Simulation summary

At the r2SCAN meta-GGA level, YHf4Ru5 (space group P4/mmm, #123) shows an interband ε2 (3 eV) of 16 and an interband ε2 (5 eV) of 12.

According to HSE06 hybrid DFT, Cs3EuF6 (space group R-3m, #166) has a theoretical band gap of 5.2 eV.